First-principles data

* HfS3 [P21/m], sheet, 2 layers: PBE+D3(BJ) E$_{vac}$ − E$_{CBM}$ 4.86 eV